1. clean Y₂O₃(111) surface of the bixbyite phase, reaction Y* + TaF5(g) → [1 Ta in Y's place, with 2 F adsorbed]* + YF3(g) at a top Y atom (originally bonded to 5 O), simulation cell with a 1.94 nm² cross-section parallel to the surface: ωB97M-V//r2SCAN+rVV10 (remark: not checked against measurements) conversion reaction energy -3.18 eV
2. SiH₂I₂(ads) → SiH₂I(ads) + I(ads) on C54 TiSi₂(111) (Si termination, CH₃ precoverage 10.3 nm⁻²), 1.36 nm² of surface per periodic cell: harmonic transition-state theory on rev-vdW-DF2 (remark: this method missed its lab check on clean surfaces' barriers; the surface itself rearranges; the layer rearranges into a lower form than its reference; the layer has a lower arrangement that the search missed; counts from the reactant's rearranged layer; may include a further rebuilding of the surface; the barrier may be too low, as DFT didn't follow the whole path) log10 of the forward rate constant in s⁻¹ at 200 °C -4.6, log10 of the forward rate constant in s⁻¹ at 300 °C -1.4, log10 of the forward rate constant in s⁻¹ at 400 °C 0.9
3. the reaction HCOOH* + F* → HCOO* + HF* on Pt(111): harmonic transition-state theory on rev-vdW-DF2 (remark: this method missed its lab check on barriers) log10 of the reverse rate constant in s⁻¹ at 300 °C, per site at unit coverages 6.4
4. C2H4 adsorbed on hydroxylated monoclinic HfO2(-111), with 2.3 terminal OH, 2.3 bridging OH and 2.3 H2O per nm², coverage 0.76 per nm², intact: r2SCAN+rVV10 min. nonbonded d(C···Hf), C in adsorbate, Hf in surface 3.21 Å, maximum adsorption-induced C–C bond length change 0.005 Å, largest C-H bond length change, adsorbed minus free molecule 0.002 Å